Calculated properties

formula & space group & case & theory & remark & formation energy [eV] \\
\hline
Cd3S2Te & Cm & neutral Te vacancy (site 2 of 2), 36-atom cell, from the pure elements & PET-MAD-S 1.6 (machine-learned potential) & - & 2.44 \\
Rb4CaBr6 & R-3c & neutral Rb vacancy (6-fold site), 44-atom cell, from the pure elements & GGA-PBEsol & - & 4.59 \\
Al$_{4}$Pt$_{3}$TiY$_{2}$ & P-4m2 & neutral aluminum vacancy (site 3 of 3), 30-atom cell, from the pure elements & r²SCAN & - & 0.99 \\
MnFrBr$_{3}$ & P6$_{3}$/mmc & neutral francium vacancy, 30-atom cell, from the pure elements & r2SCAN+rVV10 & not the ground state & 4.63 \\
Ba3YNb2O9 & P-3m1 & neutral Y interstitial, 30-atom cell, from the pure elements & optB88-vdW & doubtful: it includes the strain energy of another functional's geometry & 6.20 \\
Cd$_{3}$PbSSe$_{3}$ & Pmm2 & neutral selenium-on-lead antisite, 32-atom cell, from the pure elements & r2SCAN+rVV10 & doubtful: it includes the strain energy of another functional's geometry & 1.34 \\
Al$_{3}$Ga$_{4}$Ag & P-1 & neutral gallium vacancy (12-fold site), 32-atom cell, from the pure elements & rVV10 & doubtful: it includes the strain energy of another functional's geometry & -0.17 \\
Zn$_{2}$Ru$_{2}$CaB & P4/mmm & neutral boron vacancy, 24-atom cell, from the pure elements & r²SCAN & - & 2.35 \\
SnPt$_{6}$Mg & P4/mmm & neutral platinum-on-tin antisite, 32-atom cell, from the pure elements & MACE-MPA-0 (machine-learned potential) & - & 1.79 \\
Ti$_{2}$WSi$_{2}$C$_{5}$ & R3m & neutral silicon vacancy (site 1 of 2), 40-atom cell, from the pure elements & r²SCAN & - & 6.24 \\
Zn$_{4}$Mg$_{2}$Se$_{3}$Te$_{3}$ & Cm & neutral tellurium-on-selenium antisite (site 3 of 3), 36-atom cell, from the pure elements & PET-MAD-S 1.6 (machine-learned potential) & - & 0.59 \\
Al$_{3}$NiRh$_{2}$TiHf$_{2}$ & Amm2 & neutral aluminum-on-rhodium antisite, 27-atom cell, from the pure elements & GGA-PBEsol & - & 1.27 \\
CdAgLaP$_{2}$ & P3m1 & neutral phosphorus-on-cadmium antisite, 30-atom cell, from the pure elements & BLYP+D3 & - & 2.62 \\
Al$_{3}$Nb$_{2}$Hf$_{4}$C$_{3}$ & C2/c & neutral carbon vacancy (site 2 of 2), 24-atom cell, from the pure elements & optB88-vdW & doubtful: it includes the strain energy of another functional's geometry & 3.46 \\
InSc$_{2}$Y$_{3}$N$_{6}$ & P2/m & neutral indium-on-scandium antisite, 24-atom cell, from the pure elements & MS2 & doubtful: it includes the strain energy of another functional's geometry & 4.24 \\
Ga$_{2}$ZrMg & P4/mmm & neutral magnesium-on-gallium antisite, 32-atom cell, from the pure elements & HSE & doubtful: it includes the strain energy of another functional's geometry & 0.74 \\